[r2SCAN] Ga₆Hf₁₀C (space group P-31m), neutral gallium self-interstitial (Gaᵢ), 34-atom simulation cell: average DOS within approximately ±0.4 eV of the Fermi level = 0.625 states/eV per atom
[r2SCAN] NiAs-type aluminium arsenide (space group P6₃/mmc), rhenium-for-aluminum substitution (Re_Al), substituted fraction x = 1/36 (remark: doubtful): average DOS within approximately ±0.4 eV of the Fermi level = 0.235 states/eV per atom
[HISS] AgAuPdSc (space group I-4m2): average DOS within approximately ±0.4 eV of the Fermi level = 0.323 states/eV per atom
[TM] GaIn₃P₂Sb₂ (space group Pm), cadmium-for-indium substitution (Cd_In) (site 1 of 3), substituted fraction x = 1/12: average DOS within approximately ±0.4 eV of the Fermi level = 0.137 states/eV per atom
[r2SCAN] CdPt₅P (space group P4/mmm), aluminum-for-cadmium substitution (Al_Cd), substituted fraction x = 1/4: average DOS within approximately ±0.4 eV of the Fermi level = 0.353 states/eV per atom
[r2SCAN] GaIrZr₄ (space group P4/mcc), neutral iridium-on-gallium antisite (Ir_Ga), 24-atom simulation cell: average DOS within approximately ±0.4 eV of the Fermi level = 1.149 states/eV per atom
[r²SCAN+SOC] Cu₃PdLa₂As₄ (space group C222), lithium-for-copper substitution (Li_Cu) (4-fold site), substituted fraction x = 1/9: average DOS within approximately ±0.4 eV of the Fermi level = 0.291 states/eV per atom
[MS0] Ga₄InP₂Sb₃ (space group R3m), neutral missing antimony atom (v_Sb) (site 1 of 3), 30-atom simulation cell: average DOS within approximately ±0.4 eV of the Fermi level = 0.198 states/eV per atom